Calculated properties

r2SCAN+rVV10 predicts that the reaction Ru(tmm)(CO)3 → Ru(tmm)(CO)2* + CO* (Ru(tmm)(CO)3 = tricarbonyl(trimethylenemethane)ruthenium) at a full inhibitor layer of 1-hexene (bound by BuCHCH2 → C6H11* + ½ H2; 2.7 per nm²), less one molecule per cell, on bare Cu(111) (1.48 nm² cell) (remark: not checked against measurements; an unconfirmed saddle; the inhibitors move aside, over an unknown barrier) has a transition-state energy relative to the separated reactants of -0.55 eV, an activation barrier from the adsorbed state of 0.53 eV and a shift of the transition-state energy by the inhibitor, inhibited less uninhibited surface, each at its best site of 0.07 eV.
rev-vdW-DF2//r2SCAN+rVV10 gives the reaction HfCl4 → HfCl3* + Cl* at a full inhibitor layer of trimethoxy(propyl)silane (bound by Si(nPr)(OMe)3 → SiC6H15O3* + ½ H2; 1.4 per nm²), less one molecule per cell, on bare Co(0001) (1.47 nm² cell) (remark: not checked against measurements; from a constrained structure, not a true saddle) a transition-state energy relative to the separated reactants of -1.97 eV, an activation barrier from the adsorbed state of 0.14 eV and a shift of the transition-state energy by the inhibitor, inhibited less uninhibited surface, each at its best site of -0.23 eV.
r2SCAN+rVV10 gives the reaction O-H* + Ru(tmm)(CO)3 → O-Ru(CO)3(tmm·H)* (Ru(tmm)(CO)3 = tricarbonyl(trimethylenemethane)ruthenium) at a full inhibitor layer of butylphosphonic acid (bound by BuPO3H2 → PC4H10O3* + H*; 2.8 per nm²) on w-CoO(0001) with a bridging OH density of 5.7 × 10¹⁴ cm⁻² (Co native oxide model) (1.40 nm² supercell) (remark: not checked against measurements; a higher saddle may lie on the way; a surface atom is drawn up, over an unknown barrier; an unconfirmed saddle; other bonds change too; the true top may be higher) a transition-state energy relative to the separated reactants of 0.39 eV, an activation barrier from the adsorbed state of 1.01 eV and a shift of the transition-state energy by the inhibitor, inhibited less uninhibited surface, each at its best site of 0.19 eV.
RPBE//r2SCAN+rVV10 predicts that the reaction HfCp2Cl2 → Hf(C5H5)Cl2* + C5H5* (with further changes of bonds; HfCp2Cl2 = dichlorobis(cyclopentadienyl)hafnium) on native-oxide model for ruthenium consisting of a disordered RuO$_2$ layer on Ru(0001) with 3.8 OH per square nanometre (1.57 nm² supercell) (remark: r2SCAN+rVV10 missed its lab check on barriers; a lower path may exist; its electronic state is in doubt; one patch of a glass that a learned potential made; other bonds change too) has a transition-state energy relative to the separated reactants of 1.78 eV.